r2SCAN+rVV10 predicts that one H2 molecule in vitreous TiO2 (at one cell's lowest site, centred 2.49 Å from the nearest atom of the undisturbed glass, closest contact H to O 2.33 Å) (remark: not checked against measurements; a learned potential made the glass) has a solution energy (from the free gas, negative if bound) of 0.01 eV and a zero-point correction to the solution energy of 0.15 eV.

ωB97M-V//ωB97X-D3(BJ) gives the gas-phase dissociation SiEt3⁺ → SiEt2⁺ + C2H5 (remark: not checked against measurements) a dissociation energy at 0 K of 4.09 eV.

ωB97M(2)//PBE0-D3(BJ) gives the gas-phase reaction AlCl2(OiPr) → AlCl2(OH) + propene (remark: not checked against measurements) an activation enthalpy at 298 K (one step) of 246.8 kJ/mol.

TASK gives H interstitial near the HfO2–Si(001) interface (2.2 Å into the amorphous HfO2 from interface 1, the upper (001) face of Si against HfO2, bonded to 1 O at charge +1, bonded to 1 Hf + 1 Si at charge -1) (remark: one site in one model; shallow levels aren't counted) a stable charge across the gap of Si of 1 e.

harmonic transition-state theory on RPBE//rev-vdW-DF2 gives the reaction Ru(CH2CHCHCH2)(PhEt)* → Ru(CH2CHCHCH)(PhEt)* + H* on Ru(0001) precovered with 7.5 NH per nm² (1.59 nm² cell, PhEt: ethylbenzene) (remark: may be too fast, as any rise to the separated fragments isn't counted) a log10 of the reaction probability per collision from the gas (300 °C, if the layer doesn't block it) of -30.3.

LAK on r2SCAN geometries gives an O atom (bonded to 2 In and 2 Zn; 3.37 Å from the defect) at interstitial H (charge +1; as a hydroxyl; nearest metals Zn at 2.4 Å, Zn at 2.5 Å, Zn at 2.5 Å, In at 2.7 Å and Ga at 2.9 Å) in amorphous InGaZnO4 (remark: such values missed their lab check; a learned potential made the glass) a quadrupole coupling C_Q of ¹⁷O of 1.19 MHz.

scalar-relativistic r2SCAN gives an isolated pair of neutral Li and Mn atoms (lowest electronic state found, classical scattering by the repulsive part of the potential, by centre-of-mass energy) (remark: not checked against measurements) a momentum-transfer cross section (at 100 eV) of 1.49 Å², a momentum-transfer cross section (at 300 eV) of 0.735 Å², a momentum-transfer cross section (at 1000 eV) of 0.298 Å² and a momentum-transfer cross section (at 3000 eV) of 0.111 Å².

B3LYP-D4/C-PCM predicts that the third transition state in the aqueous cleavage of the Si-O bond of Si(OH)2F-OSi(OH)3 (a cluster model of SiO2) by HF with acetic acid (3 further explicit waters, etchant at 1 mol/L, its parts already together, associative path; at this point: Si-O breaks) has a Si-O distance (bond to the leaving group) of 2.196 Å and a magnitude of the imaginary frequency of 101 cm-1.

r2SCAN + Landauer transport predicts that the Σ37 (750)[001] symmetric tilt grain boundary in fcc Rh (remark: this method missed its lab check; may not be converged) has a specific resistance of 0.238 fΩ m², a mean electron reflection probability of 35.8 % and a Landauer conductance per area of 1.505 ×10¹⁵ S/m².

RPBE//rev-vdW-DF2 gives CH3CHCH* on tetragonal MoSi2(110) (Mo/Si termination) (remark: the same calculation in rev-vdW-DF2 missed its lab check) a formation energy (against CH4(g) and H2(g)) of 3.07 eV.

r2SCAN+rVV10 gives a full inhibitor layer of (dimethylamino)trimethylsilane (bound by SiMe3(NMe2) → SiC5H14N* + ½ H2) on clean Cu(111) surface (1.48 nm² cell, 2.7 molecules per nm²) (remark: the full layer is unfavourable at 200 °C and 100 Pa; the full layer's count is a toss-up; this layer may not form) a diameter of the widest opening once the most weakly held molecule is removed of 5.2 Å, a fraction of the surface covered by the molecules' van der Waals spheres of 0.98, a diameter of the widest opening of 0.5 Å and a mean height of the molecules' top atoms above the surface of 6.2 Å.

ωB97M-V/SMD//B3LYP-D4 gives cleavage of the Si–C bond in SiF3-CH3, a molecular model of low-k organosilicate glass, by the F⁻ ion in water (no further explicit waters, etchant at 1 mol/L, associative path) (remark: this method missed its lab check; rough, as its top isn't a saddle; B3LYP-D4 and ωB97M-V disagree, so the saddle may be misplaced; with so few waters the separated reactants lie too high, so the etchant seems too reactive) a gas-phase electronic part of the Gibbs energy barrier at 25 °C of 306.5 kJ/mol, a continuum solvation part of the Gibbs energy barrier at 25 °C of -42.0 kJ/mol, a zero-point part of the Gibbs energy barrier at 25 °C of -13.5 kJ/mol, a thermal enthalpy part of the Gibbs energy barrier at 25 °C of 3.4 kJ/mol and an entropic (-TΔS) part of the Gibbs energy barrier at 25 °C of -9.1 kJ/mol.